Computed values

Calculations on Al on Si's site next to a vacancy of Si in 4H-SiC (P63mc) (on the hexagonal site of Si and the quasi-cubic site of Si, net spin 2 μB at charge -1 and 3 μB at charge -2) with HISS (remark: the same atoms are lower as another defect; the spin is unsure; may be a broken-symmetry spin state; the pair isn't bound at some charges; such values missed their lab check) yield a vertical emission energy for radiative capture of an electron by the defect in charge state -1 of 1.25 eV, an E_opt (vertical), electron photoionization to the conduction band from charge -2 of 1.77 eV, a photon energy of vertical emission on hole capture at charge -2, if radiative of 1.91 eV and a vertical hole photoionization energy of the defect in charge state -1 of 2.44 eV. Calculations on Na on Al's site in α-Al2O3 (R-3c) (net spin 2 μB at charge +2 and 3 μB at charge +1, in a metastable form at charge +1) with HISS (remark: the spin is unsure; a lower electronic state was found; such values missed their lab check) yield a vertical emission energy for radiative capture of an electron by the defect in charge state +2 of 2.99 eV and a vertical hole photoionization energy of the defect in charge state +2 of 6.45 eV. With DD-r2SCAN, we obtain for the complex formed by a Li atom occupying a Ga lattice site and the O vacancy in beta-Ga2O3 (C2/m, monoclinic) (on the Ga site with 4 O neighbours at a mean 1.84 Å and the O site with 3 Ga neighbours at a mean 1.91 Å, net spin 1 μB at charge +1 and 0 μB at charge 0) (remark: such values missed their lab check) a vertical emission energy for radiative capture of an electron by the defect in charge state +1 of 2.31 eV and an E_opt (vertical), electron photoionization to the conduction band from charge 0 of 5.07 eV. Calculations on Au on Si's site next to interstitial O in diamond cubic Si (Fd-3m) (net spin 1 μB at charge 0 and 0 μB at charge -1) with DFT-r2SCAN (remark: such energies were too low in their lab check) yield a vertical emission energy for radiative capture of an electron by the defect in charge state 0 of 0.13 eV, an E_opt (vertical), electron photoionization to the conduction band from charge -1 of 0.34 eV, a photon energy of vertical emission on hole capture at charge -1, if radiative of 0.43 eV and a vertical hole photoionization energy of the defect in charge state 0 of 0.64 eV. Calculations on the complex formed by a Ba atom occupying a Hf lattice site and a F atom occupying an O lattice site in m-HfO2 (on the O site with 3 Hf neighbours at a mean 2.08 Å, net spin 1 μB at charge 0 and 0 μB at charge -1) with HISS (remark: one charge is never the lowest (negative U); such values missed their lab check) yield a vertical emission energy for radiative capture of an electron by the defect in charge state 0 of 2.97 eV and an E_opt (vertical), electron photoionization to the conduction band from charge -1 of 6.14 eV. Calculations on the complex formed by the O vacancy and an interstitial H atom in α-quartz SiO2 (net spin 1 μB at charge 0 and 0 μB at charge -1, in a metastable form at charge 0) with HISS (remark: one charge is never the lowest (negative U); such values missed their lab check) yield a vertical emission energy for radiative capture of an electron by the defect in charge state 0 of 0.19 eV, an E_opt (vertical), electron photoionization to the conduction band from charge -1 of 5.42 eV, a photon energy of vertical emission on hole capture at charge -1, if radiative of 3.55 eV and a vertical hole photoionization energy of the defect in charge state 0 of 8.78 eV. Calculations on the complex formed by an In atom occupying a Ga lattice site and a native N interstitial in hexagonal GaN (net spin 1 μB at charge 0 and 0 μB at charge -1) with HISS (remark: the pair isn't bound at some charges; such values missed their lab check) yield a vertical emission energy for radiative capture of an electron by the defect in charge state 0 of 0.08 eV, an E_opt (vertical), electron photoionization to the conduction band from charge -1 of 1.97 eV, a photon energy of vertical emission on hole capture at charge -1, if radiative of 2.09 eV and a vertical hole photoionization energy of the defect in charge state 0 of 3.98 eV. With DFT-r2SCAN, we obtain for an Au atom occupying a Mg lattice site in MgO (Fm-3m, cubic) (net spin 1 μB at charge +2 and 2 μB at charge +1) (remark: the spin is unsure; such energies were too low in their lab check) a vertical emission energy for radiative capture of an electron by the defect in charge state +2 of 3.56 eV and a vertical hole photoionization energy of the defect in charge state +2 of 2.13 eV. With DFT-r2SCAN, we obtain for a Mn substitutional in C (Fd-3m, cubic) (net spin 1 μB at charge 0 and 0 μB at charge -1) (remark: such energies were too low in their lab check) a vertical emission energy for radiative capture of an electron by the defect in charge state 0 of 1.76 eV, an E_opt (vertical), electron photoionization to the conduction band from charge -1 of 1.83 eV, a photon energy of vertical emission on hole capture at charge -1, if radiative of 2.53 eV and a vertical hole photoionization energy of the defect in charge state 0 of 2.60 eV. Calculations on a Pd atom occupying a Zr lattice site in monoclinic ZrO2 (P21/c, monoclinic) (net spin 0 μB at charge 0 and 1 μB at charge -1) with DFT-HSE06 (remark: the host also self-traps holes; such energies were too low in their lab check) yield a photon energy of vertical emission on hole capture at charge -1, if radiative of 1.08 eV and a vertical hole photoionization energy of the defect in charge state 0 of 3.51 eV. With DD-r2SCAN, we obtain for an As atom occupying an O lattice site in bixbyite In2O3 (Ia-3, cubic) (net spin 1 μB at charge +2 and 0 μB at charge +1) (remark: it has rearranged away from the named sites; one charge is never the lowest (negative U); such values missed their lab check) a vertical emission energy for radiative capture of an electron by the defect in charge state +2 of 0.67 eV and an E_opt (vertical), electron photoionization to the conduction band from charge +1 of 2.33 eV. Calculations on Bi on Ti's site in anatase TiO2 (I41/amd) (net spin 1 μB at charge 0 and 0 μB at charge -1) with DD-r2SCAN (remark: one charge is never the lowest (negative U); such values missed their lab check) yield a vertical emission energy for radiative capture of an electron by the defect in charge state 0 of 0.52 eV and an E_opt (vertical), electron photoionization to the conduction band from charge -1 of 2.35 eV. Calculations on a Sb atom occupying a Hf lattice site in HfZrO4 (Pc, monoclinic) (net spin 1 μB at charge -2 and 0 μB at charge -3, in a metastable form at charge -2) with DFT-HSE06 (remark: one charge is never the lowest (negative U); the same atoms are lower as another defect; the host also self-traps holes; such energies were too low in their lab check) yield a photon energy of vertical emission on hole capture at charge -3, if radiative of 3.47 eV. With DFT-HSE06, we obtain for P on N's site in wurtzite AlN (P63mc) (net spin 0 μB at charge +2 and 1 μB at charge +1, in a metastable form at charge +2) (remark: a lower electronic state was found; such energies were too low in their lab check) a vertical emission energy for radiative capture of an electron by the defect in charge state +2 of 1.88 eV and a vertical hole photoionization energy of the defect in charge state +2 of 3.72 eV. With DD-r2SCAN, we obtain for an Al atom occupying a Ti lattice site in tetragonal SrTiO3 (I4/mcm, tetragonal) (net spin 1 μB at charge 0 and 0 μB at charge -1) (remark: one charge is never the lowest (negative U); depends on the cell's size; may include a distortion of the host itself; such values missed their lab check) a vertical emission energy for radiative capture of an electron by the defect in charge state 0 of 1.96 eV and a vertical hole photoionization energy of the defect in charge state 0 of 1.79 eV. Calculations on a Tc atom occupying a Si lattice site in β-Si3N4 (net spin 3 μB at charge -4 and 2 μB at charge -5) with HISS (remark: one charge is never the lowest (negative U); an unsure charge correction; such values missed their lab check) yield a vertical emission energy for radiative capture of an electron by the defect in charge state -4 of 0.78 eV, an E_opt (vertical), electron photoionization to the conduction band from charge -5 of 2.02 eV, a photon energy of vertical emission on hole capture at charge -5, if radiative of 4.61 eV and a vertical hole photoionization energy of the defect in charge state -4 of 5.84 eV. With DFT-HSE06, we obtain for Cu on Zn's site in ZnTe (F-43m) (net spin 1 μB at charge 0 and 0 μB at charge -1) (remark: such energies were too low in their lab check) a vertical emission energy for radiative capture of an electron by the defect in charge state 0 of 1.95 eV and a vertical hole photoionization energy of the defect in charge state 0 of 0.29 eV.